monoclinic In3Ga2As2Sb3 [C2, No. 5] by HSE06 => theoretical largest gap near E_F 0.227 eV, theoretical HOMO-LUMO gap 0.227 eV
cubic IrO2 [Pa-3, No. 205], Cl_O, 1 out of 16 by r2SCAN => unit-cell parameter a 4.948 Å, mean dopant–neighbour distance over the 3 closest atoms 2.161 Å, atomic volume change ΔΩ/Ω_0 4.147 %
trigonal Ta2NbSi3C6 [P3m1, No. 156], Ge_C (site 6 of 6), 1 out of 24 by r2SCAN => unit-cell parameter a 3.253 Å, length of lattice vector c 16.45 Å, mean dopant–neighbour distance over the 4 closest atoms 2.230 Å, atomic volume change ΔΩ/Ω_0 2.865 %
monoclinic Hf4Nb2Al3C3 [C2/c, No. 15], H_i×, 24-atom cell, μ_i = μ_i(pure element) by LAK (remark: doubtful: it includes the strain energy of another functional's geometry) => defect formation enthalpy ΔH_f -0.45 eV
cubic NbO [Pm-3m, No. 221], H_O, 1 out of 12 by PBEsol+DMFT => largest long-lived d-shell local moment in the paramagnetic state 0.087 Bohr magnetons, instantaneous d-shell moment (maximum over sites) 1.638 Bohr magnetons
orthorhombic TiPtSi [Pnma, No. 62], Si_Pt×, 24-atom cell, μ_i = μ_i(pure element) by rMS-RPBEl (remark: doubtful: it includes the strain energy of another functional's geometry) => defect formation enthalpy ΔH_f 2.49 eV
orthorhombic Fe2Co3PtNi2 [Cmmm, No. 65] by PBEsol => longitudinal wave velocity of the polycrystalline aggregate 5.866 km s⁻¹, polycrystalline shear wave velocity 3.152 km s⁻¹, θ_D from the mean sound velocity 467.2 K
CsCl-type VTc(110) slab, 6.3 Å thick layer by r2SCAN => nearest-neighbor distance averaged over all atoms 2.541 Å, slab thickness between the outermost nuclei 4.098 Å, shortest interatomic distance d_min 2.541 Å
cubic NbMnCoGa [F-43m, No. 216] by MACE-MPA-0 (machine-learned potential) (remark: without LO-TO splitting) => highest Γ-point phonon frequency 231 cm^-1
monoclinic InGa4Al3As8 [Pm, No. 6], Fe_Ga (site 4 of 4), 1 out of 16 by PBEsol (remark: doubtful: the moment doesn't fit the electron count, so bands are partly filled on this k-mesh) => total spin magnetic moment of the cell 4.58 Bohr magnetons, largest on-site spin moment 3.224 Bohr magnetons
rhombohedral NaMnCl3 [R-3, No. 148], V_Cl×, 30-atom cell, μ_i = μ_i(pure element) by PBEsol => defect formation enthalpy ΔH_f 3.69 eV
FeCu4S4 [I-42m] by PBEsol => theoretical bandgap 0.00 eV
monoclinic VB3 [C2/m, No. 12], Va_B× (7-fold site), calculated in a cell of 24 atoms by rMS-RPBEl => mean density of states in a window of roughly ±0.4 eV centred on E_F 0.277 states/eV per atom
rhombohedral Ag2TlBiCl6 [R3, No. 146] by r2SCAN => unit-cell parameter a 7.156 Å, length of lattice vector c 19.18 Å
HfPdCu [P4/mmm], (110) surface, 7.1 Å film by HSE06 => work function Φ 4.22 eV
tetragonal Sr2Sb2Te(101) slab [I4/mmm, No. 139], 16.6 Å thick layer by r2SCAN => surface energy σ 0.37 J/m²
tetragonal Fe4NiPt3 [I4/mmm, No. 139] by MACE-MPA-0 (machine-learned potential) => polycrystalline shear wave velocity 2.530 km s⁻¹, θ_D from the mean sound velocity 353.9 K
monoclinic K2BaBiH [P2/m, No. 10], Rb_Ba, 1 out of 6 by PET-OMat-S+D3(BJ) (machine-learned potential) => substitution energy E_sub 0.88 eV
monoclinic SnGe9Si2 [Cm, No. 8], As_Ge (site 4 of 9), 1 out of 27 by MS-PBEl => theoretical HOMO-LUMO gap 0.000 eV
Hf4CuZn [P4/mcc], neutral Hf-on-Cu antisite, 24-atom cell, from the pure elements by BLYP (remark: doubtful: it includes the strain energy of another functional's geometry) => defect formation enthalpy ΔH_f 1.48 eV
tetragonal ZrCo2Ni4 [I4/mmm, No. 139] by AM05 => theoretical bandgap 0.00 eV
tetragonal Ta3TiMo2Pt2 [I4mm, No. 107] by PET-OMAD-S (machine-learned potential) => E_f -0.47 eV atom⁻¹
Ca3InN3 [P63/m], (0001) surface, 10.0 Å film by r2SCAN => EA 2.94 eV
orthorhombic Ca3SnSe4 [Cmmm, No. 65] by r2SCAN => unit-cell parameter a 8.479 Å, b-axis length 11.97 Å, length of lattice vector c 4.223 Å